crystal	symmetry	system	functional	calculated bandgap energy [eV]
TiSiO4 (titanium orthosilicate)	I-4m2, #119	-	GGA-PBE	2.16
Mg2CdZnO4	Cm, #8	-	HSE	2.68
(010) GeSi2 surface	Imm2, #44	H-passivated thin film, t = 11.7 Å	HSE06@PBE	1.55
Ga4Al2AsN3P2	C2, #5	-	PBE+D3(BJ)	0.29